- TaMnCoAl (space group F-43m), +0.75% uniaxial strain along [110]: DFT (PBE) energy relative to the unstrained structure 0.677 meV/atom, σ_uniaxial (tensile > 0) 2.326 GPa
- ordered In0.5Al0.5P (space group P3m1, no. 156), -2% (11-20) biaxial strain: PET-MAD-S 1.6 (machine-learned potential) cell volume per atom 22 Å³/atom
- Fe-Pt compound FePt (space group P-6m2, no. 187): PW91 net spin moment 1.6 μ_B/atom; vs observed: FePt (L1_0, P4/mmm): saturation moment per atom = 1.7 μB (approximate value, magnetometry)
- GeZrO3 (space group Pm-3m, no. 221): MACE-MPA-0 (machine-learned potential) incompressibility 156 GPa
- InGaNSb (space group R3m): SCAN near-Fermi-level density of states (DOS, window half-width ≈ 0.2 eV) 0.220 states/eV per atom
- As2Se3 (space group C2/m, no. 12), ε_[001] = +2%, uniaxial: PBE+D3(BJ) calculated Eg (direct) 0.655 eV; vs observed: unstrained As2Se3 (phase not stated): smallest direct gap = 2.2 eV (single crystal, optical absorption and photoconduction)
- ordered Cd0.75Zn0.25Te (space group P3m1, no. 156): PW91 cell volume per atom 34 Å³/atom
- ordered Mg0.5Zn0.5Se (space group P3m1, no. 156): DFT (PBE) calculated Eg (direct) 1.601 eV
- VTaO4 (vanadium tantalum oxide) (space group Cmc2_1, no. 36): MACE-MPA-0 (machine-learned potential) (remark: without LO-TO splitting) maximum zone-center phonon frequency (no LO-TO splitting) 932 cm⁻¹
- TiSiO4 (space group Cmmm, no. 65), -0.5% (001) biaxial strain: rigid-ion Morse (force field) (remark: without LO-TO splitting) maximum zone-center phonon frequency (no LO-TO splitting) 962 cm⁻¹
- SnGeSi2O8 (space group Imm2), -1% biaxial strain in the (010) plane: DFT (PBEsol) lattice parameter a 6.103 Å, cell parameter along the b axis 6.337 Å, lattice parameter c 5.691 Å, density 5.666 g cm⁻³, avg. NN distance rNN 1.793 Å, minimum distance from O to its nearest neighbors 1.736 Å
- Ti2NiSi3 (titanium nickel silicide) (space group C222, no. 21): DFT (PBE) density 4.746 g cm⁻³, avg. NN distance rNN 2.516 Å, lattice parameter a 4.744 Å, cell parameter along the b axis 8.138 Å, lattice parameter c 8.653 Å, average distance from the Ni site to its 10 nearest neighbors 2.646 Å